Calculated properties

r2SCAN+rVV10 predicts that P-4m2 CdZnTe2(001) [zincblende (100)] on Pnma BaCeO3(010) has a work per unit area to separate the interface into two free surfaces of 0.949 J/m^2, a shortest nearest-neighbour distance across the interface of 1.89 angstrom and an interfacial dipole of 2.37 eV. r2SCAN+rVV10 gives the Fm-3m NaCl (110)/I-42d ZnSnP₂ (110) interface, fit 2 a work per unit area to separate the interface into two free surfaces of 0.711 J/m^2, a shortest nearest-neighbour distance across the interface of 2.63 angstrom and an interfacial dipole of -1.38 eV. r2SCAN+rVV10 gives Pnma SnSe(100) on R-3m TlErS2(0001) a work per unit area to separate the interface into two free surfaces of 0.262 J/m^2, a shortest nearest-neighbour distance across the interface of 3.48 angstrom and an interfacial dipole of -0.0339 eV. r2SCAN+rVV10 predicts that the Im-3m Mo (110)/R-3c LaAlO₃ (10-14) interface (remark: this method failed a lab check: work of separation) has a work per unit area to separate the interface into two free surfaces of 1.83 J/m^2.